DFT results

compound; symmetry; method; atomic volume [A^3/atom]
Cs2Mg2PSb; P4mm; DFT (r2SCAN); 32.8
YPtSn; P63mc; SevenNet-l3i5 (machine-learned potential); 22.6
orthorhombic Si2Ge3C; Imm2, orthorhombic; DFT (r2SCAN); 17.9
Cd2Hg2ZnTe5; R3m; HSEsol; 32.7